Computed values

crystal; system; theory; remark; Arrhenius activation energy of desorption of the gaseous product (250 °C) [eV]; log10 of the rate constant of desorption of the gaseous product in s⁻¹ (250 °C)
amorphous Si3N4 with 4.3 NH2 and 4.3 NH per nm²; reaction NH2* + aniline → NHPh* + NH3, 1.16 nm² cell, gas at 10 Pa; transition-state theory on HSE06-D3(BJ)//r²SCAN+rVV10; "not checked against measurements; its edge-sharing tetrahedra may be unusually reactive; one patch of a glass that a learned potential made; the slab has a lower form; with estimated vibrations"; 0.49; 11.7